DFT-r2SCAN predicts that tetragonal TiMoCu in No. 129 has an intrinsic resistivity at 300 K of 13.0 uOhm cm.

DFT-r2SCAN gives tetragonal Nb2Ni2GeSi in No. 99 an intrinsic resistivity at 300 K of 29.2 uOhm cm.

DFT-PBEsol predicts that orthorhombic ZrTiNb2N4 in No. 25 has an intrinsic resistivity at 300 K of 22.7 uOhm cm.

DFT-PBEsol gives orthorhombic Mo2RhCu in No. 47 an intrinsic resistivity at 300 K of 13.5 uOhm cm.